Simulation summary

β-Si3N4 (0001) with surface densities of 6.0 nm⁻² for NH2 and 6.0 nm⁻² for NH, C atom (in a molecule with no bond to the surface; bonded to 2 C and Si) of intact adsorbed SiPh(OMe)3, surface coverage 0.67 nm⁻²; r²SCAN on r²SCAN+rVV10 geometries (remark: less sure, as electrons probably drifted into a level that the hole pulls down); Bader charge on core-ionised C, counting the hole's positive charge: -1.50 e; extra electrons in the adsorbate's Bader volumes with the core hole relative to the ground state (overestimate of charge transfer): 0.08